Computed values

Compound	Space group	Case	Functional	Remark	Result
PtTe2	P-3m1	-	HSE12s	-	DOS near E_F (about ±0.2 eV) 0.316 states/eV per atom; ⟨v_F⟩ 5.165 10⁵ m/s
Zr2Ru3Ni	R-3m	-	r2SCAN meta-GGA	-	DOS near E_F (about ±0.2 eV) 1.064 states/eV per atom
Co2 Cu3	R3̄m, #166	-	HSE12s	-	DOS near E_F (about ±0.2 eV) 0.369 states/eV per atom; spin polarization P close to the Fermi level -40.88 %; maximum spin magnetic moment on a single atom 2.016 μB
Au6NiBi	P4/mmm	on the lattice of Pd6NiBi	PBEsol+SOC	-	DOS near E_F (about ±0.2 eV) 0.376 states/eV per atom
Ge1 Si1 Zr2	Fm3̄m, #225	pressure: 12 GPa	PBEsol+SOC	-	DOS near E_F (about ±0.2 eV) 1.288 states/eV per atom; ⟨v_F⟩ 3.449 10⁵ m/s
Au1 Co1 Pd2 Sn4	P3̄m1, #164	-	DFT-LDA	-	DOS near E_F (about ±0.2 eV) 0.593 states/eV per atom
PuPt2Si2	P4/nmm	+1.5% biaxial strain in the (001) plane	r2SCAN meta-GGA	not the ground state	DOS near E_F (about ±0.2 eV) 0.666 states/eV per atom; spin polarization P close to the Fermi level 39.63 %; maximum spin magnetic moment on a single atom 4.981 μB; strain energy per atom 4.226 meV per atom; half-trace of the in-plane stress tensor (compression negative) 2.676 GPa
Sn2 Y1 Zn1	P4/nmm, #129	-	r2SCAN meta-GGA	-	DOS near E_F (about ±0.2 eV) 0.377 states/eV per atom
Mo1 Nb2 Se4 Te2	P3m1, #156	-0.5% uniaxial deformation along [11̄00]	rev-vdW-DF2	-	DOS near E_F (about ±0.2 eV) 0.829 states/eV per atom; strain energy per atom 0.254 meV per atom; uniaxial tensile stress (negative in compression) -0.558 GPa
Co1 Ge1 Ir1 Mn1	F4̄3m, #216	-	HSE06 hybrid DFT	-	DOS near E_F (about ±0.2 eV) 0.238 states/eV per atom; spin polarization P close to the Fermi level 43.08 %; maximum spin magnetic moment on a single atom 3.867 μB
Hf1 Si4 Ti1 Zr4	P4/m, #83	-1% (001) biaxial strain	HSE03	-	DOS near E_F (about ±0.2 eV) 0.707 states/eV per atom; strain energy per atom 3.481 meV per atom; half-trace of the in-plane stress tensor (compression negative) -2.964 GPa
CoPt2Cu2	P-3m1	-	r2SCAN meta-GGA	-	DOS near E_F (about ±0.2 eV) 0.671 states/eV per atom; spin polarization P close to the Fermi level -49.30 %; maximum spin magnetic moment on a single atom 2.077 μB
As1 Ga2 N1	R3m, #160	-	rSCAN	-	DOS near E_F (about ±0.2 eV) 0.109 states/eV per atom
Fe3Pt2Ni	P3m1	-	HSE06 hybrid DFT	-	DOS near E_F (about ±0.2 eV) 0.362 states/eV per atom; spin polarization P close to the Fermi level -33.45 %; maximum spin magnetic moment on a single atom 3.387 μB
RuNi5	Amm2	-	r2SCAN meta-GGA	-	DOS near E_F (about ±0.2 eV) 1.231 states/eV per atom; spin polarization P close to the Fermi level -57.89 %; maximum spin magnetic moment on a single atom 1.084 μB
Co4 Ni1 Rh3	P4mm, #99	-2.25% uniaxial deformation along [110]	DFT (PBEsol)	-	DOS near E_F (about ±0.2 eV) 1.442 states/eV per atom; spin polarization P close to the Fermi level -21.31 %; maximum spin magnetic moment on a single atom 1.658 μB; strain energy per atom 4.491 meV per atom; uniaxial tensile stress (negative in compression) -5.325 GPa
Hf5 Pb1	Cmmm, #65	in the unit cell of Nb₅Pb	HSEsol	-	DOS near E_F (about ±0.2 eV) 0.925 states/eV per atom
Hf3Pt	Cmcm	-	N12	-	DOS near E_F (about ±0.2 eV) 1.127 states/eV per atom
TiPt3	Pmmn	-	DFT (PBEsol)	-	DOS near E_F (about ±0.2 eV) 0.429 states/eV per atom
Mn2 Se1 Te1	Pmmn, #59	-	r2SCAN meta-GGA	not the ground state	DOS near E_F (about ±0.2 eV) 0.141 states/eV per atom; spin polarization P close to the Fermi level 41.18 %; maximum spin magnetic moment on a single atom 4.508 μB
Bi1 N1 Ni1 O1	P4/nmm, #129	pressure: 12 GPa	r2SCAN meta-GGA	-	DOS near E_F (about ±0.2 eV) 0.214 states/eV per atom
Pd7 V1	I4/mmm, #139	+3% biaxial strain in (110), no Poisson relaxation	DFT (PBEsol)	doubtful: the average over energy may be far from the value at the Fermi level itself, and can even change the other way	DOS near E_F (about ±0.2 eV) 1.105 states/eV per atom
C5 Mo1 Sn4	P3m1, #156	-	DFT (PBEsol)	-	DOS near E_F (about ±0.2 eV) 0.276 states/eV per atom
C2 Ga1 Nb4 Pb1	P6̄m2, #187	-	AM05	-	DOS near E_F (about ±0.2 eV) 0.462 states/eV per atom